Computed values

uncovered (111) face of CoSi2 with a terminal silicon–cobalt–silicon trilayer, surface Co atom (bonded to 7 Si, and to I of the adsorbate; 0.5 Å below the adsorbate-free surface's top heavy atom; one of 2 alike) beside reacted SiH2I2 (split into SiH2 (on Co and Si) and 2 × I (on Co and Si)), coverage 0.91 per nm²; PBEsol ΔSCF on r2SCAN+rVV10 geometries (remark: its lab check passed, but had no case like this; its calibration, in a metal, may not carry over; other products may be lower); core-level Co 2p3/2 binding energy (from the Fermi level, calibrated to one measured line) 778.42 eV
pristine cobalt (0001) substrate, surface Co atom (bonded to 9 Co, and to N of the adsorbate; 0.2 Å above the adsorbate-free surface's top heavy atom) beside the adsorbed product of the step aniline → NHPh* + H* (aniline dissociates at a bond to H), coverage 1.19 per nm²; PBEsol ΔSCF on r2SCAN+rVV10 geometries (remark: its lab check passed, but had no case like this; its calibration, in a metal, may not carry over; the product may have lower forms; about the mean of a spin-split line); core-level Co 2p3/2 binding energy (from the Fermi level, calibrated to one measured line) 778.26 eV